Calculated properties

clean Ge(001)-2×1, reaction SiH3CH3(g) → SiH3* + CH3* (dissociative adsorption; the two halves go to neighbouring atoms of two dimers in one row) at whichever two nearby dimer atoms give the lowest path (bare Ge and bare Ge), 2.56 nm² cell by transition-state theory on r2SCAN+rVV10 (remark: this method missed its lab check on barriers; a lower path may exist) -> log10 of the number of barrier crossings per second per free site from the gas at 1 Torr, 300 °C -7.2, log10 of the number of barrier crossings per second per free site from the gas at 1 Torr, 400 °C -5.9, log10 of the number of barrier crossings per second per free site from the gas at 1 Torr, 500 °C -5.0, log10(k/s⁻¹) from the adsorbed state at 300 °C -0.6, log10(k/s⁻¹) from the adsorbed state at 400 °C 1.2, log10(k/s⁻¹) from the adsorbed state at 500 °C 2.6
α-cristobalite SiO$_2$(101) with 4.9 single Si-OH groups per nm², reaction O-VO(OiPr)2* + H2O → O-V(OH)2(OiPr)2* (addition across a double bond; following O-H* + VO(OiPr)3 → O-VO(OiPr)2* + iPrOH; the grafted V is bonded to one O of the surface), A = 1.63 nm² per surface cell by transition-state theory on r2SCAN+rVV10 (remark: not checked against measurements; a higher saddle may lie on the way) -> log10 of the number of barrier crossings per second per free site from the gas at 1 Torr, 100 °C -1.8, log10 of the number of barrier crossings per second per free site from the gas at 1 Torr, 200 °C -1.3, log10 of the number of barrier crossings per second per free site from the gas at 1 Torr, 300 °C -0.9, log10 of the number of barrier crossings per second per free site from the gas at 1 Torr, 400 °C -0.6, log10(k/s⁻¹) from the adsorbed state at 100 °C 0.0, log10(k/s⁻¹) from the adsorbed state at 200 °C 2.4